First-principles data

crystal & case & functional & remark & result \\
\hline
amorphous indium-gallium oxide (3:1 In:Ga) & O atom (bonded to 2 In and 1 Ga; 2.86 Å from the defect) at an O vacancy (charge +2; the missing O was bonded to 1 In and 2 Ga; nearest metals Ga at 2.1 Å, In at 2.3 Å, Ga at 2.8 Å, In at 3.4 Å and Ga at 3.4 Å) & HSE06 on r²SCAN geometries & such values missed their lab check; a learned potential made the glass; includes a lasting rearrangement of the glass & ¹⁷O quadrupolar coupling constant C_Q 6.44 MHz \\
uncovered (111) face of rhodium & O atom (bonded to C and Al, and to Rh of the surface) of intact adsorbed AlMe2(OiPr), adsorbed at an areal density of 1.01/nm² & r²SCAN on r²SCAN+rVV10 geometries & partly dissociated, with a bond stretched by over 18%; at best metastable, as a reacted form is lower & ground-state Bader charge of O -1.30 e; Bader charge of O with the core hole (hole charge included) -0.80 e; gain in QTAIM electron population of the adsorbate due to the core hole (exaggerates the charge transfer) 0.50 \\
reduced-density amorphous InGaZnO4 (ρ = 4.75 g cm⁻³) & O atom (bonded to 2 Ga and 1 Zn; 2.86 Å from the defect) at an O vacancy (charge 0; the missing O was bonded to 2 Ga and 1 Zn; nearest metals Zn at 1.3 Å, Ga at 1.6 Å, Ga at 1.7 Å, Ga at 3.5 Å and In at 3.8 Å) & r²SCAN & such values missed their lab check; a learned potential made the glass & ¹⁷O quadrupolar coupling constant C_Q 5.44 MHz; quadrupole asymmetry parameter η 0.27 \\
α-cristobalite SiO2(101) terminated by 4.9 non-geminal single silanol groups per nm² & reaction Al-O-H* + HfCl4 → Al-O-HfCl3* + HCl (next cycle's ligand exchange; following O-H* + AlMe3 → O-AlMe2* + CH4 and then O-AlMe2* + H2O → O-AlMe(OH)* + CH4 and then O-AlMe(OH)* + H2O → O-Al(OH)2* + CH4; the grafted Al is bonded to one O and one OH of the surface), 1.63 nm² supercell & transition-state theory on HSE06-D3(BJ)//r²SCAN+rVV10 & r2SCAN+rVV10 missed its lab check on barriers; the products lie above the transition state & log10 of the rate constant in s⁻¹ from the adsorbed state at 100 °C -0.5; log10 of the rate constant in s⁻¹ from the adsorbed state at 200 °C 2.4; log10 of the rate constant in s⁻¹ from the adsorbed state at 300 °C 4.4; log10 of the rate constant in s⁻¹ from the adsorbed state at 400 °C 5.7 \\